DFT results

1. CaLa2Au8 [C2/m]: r²SCAN C_abs/V of a small sphere in water (400–700 nm) 25 μm²/μm³, C_abs/V of a small sphere in water (700–1350 nm) 4.7 μm²/μm³
2. La3Ir2Cu4 [C2/m]: r²SCAN C_abs/V of a small sphere in water (400–700 nm) 13 μm²/μm³, C_abs/V of a small sphere in water (700–1350 nm) 5.4 μm²/μm³
3. MnCo4Ga3 [Pmmm]: r²SCAN C_abs/V of a small sphere in water (400–700 nm) 13 μm²/μm³, C_abs/V of a small sphere in water (700–1350 nm) 5.3 μm²/μm³
4. Ba3Ca12Mg [P4/mmm]: r²SCAN C_abs/V of a small sphere in water (400–700 nm) 64 μm²/μm³, C_abs/V of a small sphere in water (700–1350 nm) 7.4 μm²/μm³